DFT results

r²SCAN predicts that ordered Cr2Al0.5Ga0.5 in P4/mmm, no. 123 (superlattice, 1/1 stacking) (remark: doubtful: the cells may be in different spin or electronic states, so their differences needn't come from the stated change) has a Young's modulus (Hill average) of 239.9 GPa.